DFT results

Task: estimate the transition-state theory on optB88-vdW//r2SCAN+rVV10 result for the reaction O-H* + Hf(NMe2)4 → O-Hf(NMe2)3* + HNMe2 (Hf(NMe2)4 = tetrakis(dimethylamido)hafnium) at a full inhibitor layer of trimethoxy(propyl)silane (bound by Si(nPr)(OMe)3 + H* → SiC5H13O2* + CH4O; 1.8 per nm²), less one molecule per cell, on TiN(111) with a full monolayer of O at the next-layer N lattice sites and 1/3 ML H bonded to O (A = 1.62 nm², P = 10 Pa) (remark: not checked against measurements; an upper limit; with estimated vibrations).
Answer: decadic logarithm of the reaction probability per incident molecule at 250 °C 0.0